1. gas-phase reaction Ti(MeCp)(OtBu)3 → Ti(MeCp)(OtBu)2 + OtBu: PBE0-D3(BJ) (remark: not checked against measurements) bond dissociation enthalpy at 298 K 342.6 kJ/mol, reaction entropy at 298 K and 1 bar 213 J/(mol K)